DFT results

According to r²SCAN ΔSCF, a Hf atom (bonded to 1 H at 2.04 Å and 6 O at 2.06 to 2.26 Å; bonded to the added H; 2.9 Å into the orthorhombic Hf0.5Zr0.5O2 from the electrode's outer plane that the polarization points towards) at interstitial H (1.4 Å outside the electrode's outer plane that the polarization points towards) in a stack of W(001)/Hf0.5Zr0.5O2/W(001) heterostructure with Hf0.5Zr0.5O2 in the orthorhombic phase (remark: atoms' shifts narrowly missed their lab check; one small model of the interface; a final state screened by an electron from the metal, up to 1 eV under the poorly screened one; the oxide's binding energies are probably too high) has a difference of the Hf 4f binding energy from that of gaseous HfF4 (the solid's counted from the Fermi level, and the gas's from the vacuum level) of -8.81 eV. At the PBEsol ΔSCF on r²SCAN geometries level, a Hf atom (bonded to 4 O at 1.96 to 2.47 Å, 1 Cl at 2.95 Å, 1 Al at 2.99 Å and 1 Ti at 3.24 Å; bonded to the added Cl; 2.6 Å into the monoclinic HfO2(001) from the electrode's outer plane) at Cl on O's site (2.2 Å into the monoclinic HfO2(001) from the electrode's outer plane) in a stack of Ti3AlC(001)/m-HfO2(001)/Ti3AlC(001) MIM structure (remark: atoms' shifts narrowly missed their lab check; one small model of the interface; the stack's own moments are left out; a final state screened by an electron from the metal, up to 1 eV under the poorly screened one; the oxide's binding energies are probably too high) shows a difference of the Hf 4f binding energy from that of gaseous HfF4 (the solid's counted from the Fermi level, and the gas's from the vacuum level) of -8.85 eV. At the LAK ΔSCF on r²SCAN geometries level, a Hf atom (bonded to 5 O at 1.94 to 2.25 Å and 1 H at 2.21 Å; bonded to the added H; 3.0 Å into the monoclinic HfO2(010) from the electrode's outer plane) at H on O's site (2.0 Å into the monoclinic HfO2(010) from the electrode's outer plane) in a stack of m-HfO2(010) with TiN(001) top and bottom electrodes and 3.7 additional O atoms per nm² (remark: atoms' shifts narrowly missed their lab check; one small model of the interface; a final state screened by an electron from the metal, up to 1 eV under the poorly screened one; the oxide's binding energies are probably too high) shows a difference of the Hf 4f binding energy from that of gaseous HfF4 (the solid's counted from the Fermi level, and the gas's from the vacuum level) of -8.37 eV. At the LAK ΔSCF on r²SCAN geometries level, a Hf atom (bonded to 4 O at 1.97 to 2.08 Å, 1 Pt at 2.67 Å and 1 N at 2.74 Å; bonded to the added N; 2.5 Å into the monoclinic HfO2(010) from the electrode's outer plane) at interstitial N (1.2 Å outside the electrode's outer plane) in a stack of monoclinic HfO2(010) between Pt(111) electrodes (remark: atoms' shifts narrowly missed their lab check; one small model of the interface; the oxide's binding energies are probably too high) shows a difference of the Hf 4f binding energy from that of gaseous HfF4 (the solid's counted from the Fermi level, and the gas's from the vacuum level) of -9.18 eV.